Simulation summary

reaction Co(iPr-dad)2* → Co(CH3CH(CH3)NCHCHNC(CH3)CH3)(iPr-dad)* + H* on Al/Co-terminated CoAl(110), iPr-dad: 1,4-diisopropyl-1,4-diazabutadiene / harmonic transition-state theory on r²SCAN+rVV10//rev-vdW-DF2 (remark: the same calculation in rev-vdW-DF2 missed its lab check on barriers; the program warned about an electronic state; the slab's lower magnetic state isn't used) / log10 of the reverse rate constant in s⁻¹ at 300 °C, per site at unit coverages -10.1 / log10 of the reactive uptake coefficient per gas-surface collision at T = 300 °C 0.0
the reaction SiBr3Cl* → SiBr3* + Cl* on Si/Ti-terminated C54-TiSi2(131) (axes a < b < c) / harmonic transition-state theory on RPBE//rev-vdW-DF2 (remark: it probably has a faster way to split; only an estimate, as no saddle converged; a reactant or product has no intact minimum) / log10 of the reverse rate constant in s⁻¹ at 300 °C, per site at unit coverages -7.4
dissociation of adsorbed Si2H6 into 2 adsorbed SiH3 on the Si-terminated CoSi2(111) surface / harmonic transition-state theory on optB88-vdW//rev-vdW-DF2 (remark: the same calculation in rev-vdW-DF2 missed its lab check on barriers) / log10 of the reverse rate constant in s⁻¹ at 300 °C, per site at unit coverages -6.1 / log10 of the reactive uptake coefficient per gas-surface collision at T = 300 °C -7.6
reaction Ti(Cp)* + H* → Ti* + CpH* on N/Ti-terminated TiN(100) / harmonic transition-state theory on RPBE//rev-vdW-DF2 / log10 of the reverse rate constant in s⁻¹ at 300 °C, per site at unit coverages 12.5
reaction Ru(chd)(CO)3* → Ru(chd)(CO)2* + CO* on Al-terminated RuAl(100), chd: 1,3-cyclohexadiene / harmonic transition-state theory on RPBE//rev-vdW-DF2 (remark: DFT didn't follow the whole path) / log10 of the reverse rate constant in s⁻¹ at 300 °C, per site at unit coverages -7.5 / log10 of the reactive uptake coefficient per gas-surface collision at T = 300 °C -15.6
conversion of surface-bound Al(CH3)2 and MoF6 into surface-bound Al(CH3)2F and MoF5 on Mo(111) / harmonic transition-state theory on rev-vdW-DF2 (remark: this method missed its lab check on barriers) / log10 of the reverse rate constant in s⁻¹ at 300 °C, per site at unit coverages -9.7
the reaction SiH2F2* → SiHF2* + H* on Rh(111) / harmonic transition-state theory on optB88-vdW//rev-vdW-DF2 (remark: the same calculation in rev-vdW-DF2 missed its lab check on barriers; it probably has a faster way to split; no saddle was found on the path; a reactant or product has no intact minimum) / log10 of the reverse rate constant in s⁻¹ at 300 °C, per site at unit coverages 2.4
the reaction NH* → H* + N* on Sc/Si-terminated ScSi(010) (axes c < a < b) / harmonic transition-state theory on optB88-vdW//rev-vdW-DF2 (remark: the same calculation in rev-vdW-DF2 missed its lab check on barriers) / log10 of the reverse rate constant in s⁻¹ at 300 °C, per site at unit coverages 2.0